DFT results

* hydroxylated monoclinic HfO<sub>2</sub> (-111) facet with 2.3 terminal OH and 2.3 μ-OH groups per nm², surface O atom (bonded to 3 Hf, and to Sn of the adsorbate; 1.3 Å below the adsorbate-free surface's top heavy atom) beside the adsorbed product of the step O-Sn(NMe2)3* + H2O → O-Sn(NMe2)2(OH)* + HNMe2 (earlier: Sn(NMe2)4 binds at O-H and loses NMe2 as HNMe2), surface coverage 0.76 nm⁻²: PBEsol ΔSCF on r2SCAN+rVV10 geometries (remark: its lab check passed, but had no case like this; the product may have lower forms) core-level O 1s binding energy (from the vacuum level of the adsorbate-free surface, calibrated to one measured line) 535.25 eV, core-level O 1s binding-energy shift (relative to the substrate's own line) -0.10 eV